Calculated properties

At the r2SCAN meta-GGA level, Sm3DyO6 in R-3 (remark: 4f levels left out) shows an energy above hull (E_hull) of 6 meV per atom and a density of 7.37 g/cm³.

According to r2SCAN+rVV10, Tl4Pm3YS8 in R-3m (remark: 4f levels left out) has an energy above hull (E_hull) of 2 meV per atom, a density of 6.17 g/cm³ and a formation energy per atom including spin-orbit coupling of -1.669 eV atom⁻¹.